MgHgS$_{2}$ [Cm]
functional: PBEsol
mean atomic volume: 21.6 Å³/atom

Pt$_{3}$O$_{4}$ [Pm$\bar{3}$n]
functional: SevenNet-0 (machine-learned potential)
mean atomic volume: 13.0 Å³/atom